Q: What does PBE give for orthorhombic Pt2Ni2FeTh (Cmmm)?
A: The volume is 16.2 Å³/atom.

Q: What does r2SCAN give for tetragonal ZnAgBaP2 (I-4m2)?
A: The volume is 21.8 Å³/atom.

Task: estimate the r2SCAN result for triclinic NiRb4O2I3 (P-1).
Answer: volume 37.8 Å³/atom

Task: estimate the r2SCAN+rVV10 result for tetragonal SnAu2ZnTe4 (I-4) (spin polarization neglected).
Answer: volume 30.9 Å³/atom